Compound & System & Functional & Remark & Molecular adsorption energy (negative if bound) [eV] \\
\hline
aminated m-HfO2(001) (3.8 μ-NH2 and 3.8 μ-OH per nm²) & HfCl4 adsorbed on a full inhibitor layer of butanethiol (bound by BuSH + NH2* → C4H9S* + NH3; 3.8 per nm²), less one molecule per cell,, supercell area of 1.06 nm² & rev-vdW-DF2//r2SCAN+rVV10 & not checked against measurements; the slab has a lower form & -1.74 \\
bare a-Al2O3 & (1-ethyl-1,4-cyclohexadiene)(ethylbenzene)ruthenium adsorbed, supercell area of 1.11 nm² & rev-vdW-DF2//r2SCAN+rVV10 & this method missed its lab check on desorption; crowded by its periodic images; includes a rearrangement of the surface; one patch of a glass that a learned potential made & -1.73 \\
clean TiN(100) & Mo(CO)6 adsorbed on a full inhibitor layer of butanal (bound by butanal → C4H7O* + ½ H2; 5.6 per nm²), supercell area of 1.78 nm² & r2SCAN+rVV10 & not checked against measurements & -0.56 \\
bare Ru(0001) & bis(acetylacetonato)dicarbonylruthenium adsorbed on a full inhibitor layer of acetic acid (bound by AcOH → C2H3O2* + ½ H2; 7.6 per nm²), less one molecule per cell,, 1.57 nm² cell & r2SCAN+rVV10 & not checked against measurements & -0.95 \\